DFT results

formula, case, functional, remark, result
W(100) without adsorbates, "one impact of a neutral 15 eV He atom, normal impact, in-plane distance from the aim point 1.63 Å for outermost-layer W and 1.06 Å for W at depth 1.5 Å, sample at 0 K, depths referenced to the topmost host atom, negative outward", r²SCAN molecular dynamics, "one trajectory, not a mean", depth of the projectile (at 116.9 fs) -3.27 Å
model 3 of the SiO2/Si(001) interface, Si atom (bonded to 1 H at 1.46 Å and 3 O at 1.62 to 1.64 Å; bonded to the added H; 1.9 Å into the amorphous SiO2 from the interface) at a regular Si-Si bond with added H (charge 0; spin moment 1 μB; 0.5 Å into the Si from the interface) in a stack, r²SCAN ΔSCF on HSE06 geometries, "atoms' shifts narrowly missed their lab check; one small model of the interface; the mean of any spin-split line; the passivant doesn't stay bonded at the defect; the named bond stays whole, and another breaks; the frozen core made Si's shifts 12% too large in test molecules; includes this model's interface dipole", core-level Si 2p binding-energy shift (relative to the mean line inside the Si without the defect) 3.35 eV
surface reaction CH3N(C)CHC_ads → CH3NC_ads + CHC_ads over Ni(111), -, rev-vdW-DF2, not checked against measurements, reaction energy (each species adsorbed separately) 0.00 eV
the reaction Rh(C2H4)2(Cp)* → Rh(C2H4)(Cp)* + C2H4* on Rh(111) precovered with 5.7 NH per nm², 1.57 nm² cell, r²SCAN+rVV10//rev-vdW-DF2, the same calculation in rev-vdW-DF2 missed its lab check on clean surfaces' barriers; the slab's lower magnetic state isn't used; it binds differently on the clean surface, "energy of the transition state less that on the clean surface, both relative to the gas 0.82 eV"